Calculated properties

RPBE run on (112̄0) RuRh surface [P6̄m2], 8.1 Å film (remark: doubtful: it includes the strain energy of another functional's geometry) finished: surface energy σ = 2.7 J m-2
DFT (LDA) run on (111) vacancy-ordered double perovskite Rb₂SnBr₆ surface [Fm3̄m], 18.4 Å film (remark: doubtful: it includes the strain energy of another functional's geometry) finished: surface energy σ = 0.1 J m-2
WC run on (112̄0) HgZnSSe surface [P3m1], 8.1 Å film (remark: doubtful: it includes the strain energy of another functional's geometry) finished: surface energy σ = 0.2 J m-2
DFT-PBEsol run on (110) bcc Ta surface, 21.1 Å film (remark: doubtful: it includes the strain energy of another functional's geometry) finished: surface energy σ = 2.6 J m-2 [experiment: Ta (bcc, Im-3m): mean surface energy 2.8 J/m²]